Calculated properties

monoclinic NiPd₃Si₄ (P2₁/m, #11); linear response in r²SCAN; EPC constant λ 0.35
Sc4S3 (Cmmm); linear response in r²SCAN; EPC constant λ 0.36
cubic Sc₄O₃N (Pm3̄m, #221), spin-orbit: if heavy; linear response in r²SCAN; EPC constant λ 0.56
Zr6N5 (P4/mmm); linear response in r²SCAN; EPC constant λ 1.26